Simulation summary

LDA run on tetragonal SnO, free-standing 2D crystal, 4-layer finished: ionization energy = 4.5 eV; vs measured: SnO (P4/nmm): ionisation energy 4.65 eV (film, p-type, measured in air, photoelectron spectroscopy in air)
PBEsol run on (0 0 1) BaTeO3 surface [P21/m], 6.8 Å thick film finished: surface energy = 0.2 J/m2
BLYP run on Ca2Mg2CdCuS6 [P31m] finished: volume = 23 Å³/atom
PBE+D3(BJ) run on Hf3ZrS6Se2 [Cm], neutral S-on-Se antisite (site 2 of 2), 24-atom cell finished: calculated widest gap near the Fermi level = 0.571 eV, calculated gap between filled and empty levels = 0.571 eV
B3LYP run on CdBe4S3Se2 [R3m], neutral O at an interstitial site, supercell size: 40 atoms finished: calculated widest gap near the Fermi level = 3.257 eV, calculated gap between filled and empty levels = 3.257 eV
PBEsol run on (0 1 0) AgCuAl surface [Imm2], 7.9 Å thick film finished: density of states within about 0.2 eV of the Fermi level = 0.315 states/eV per atom
MACE-MPA-0 (machine-learned potential) run on ordered Mg0.2Zn0.8S [I-4] finished: energy of formation = -0.9 eV/atom
r2SCAN+rVV10 run on HfTa2NbC4 [Cmmm], neutral Hf vacancy, supercell size: 32 atoms finished: density of states within about 0.4 eV of the Fermi level = 0.254 states/eV per atom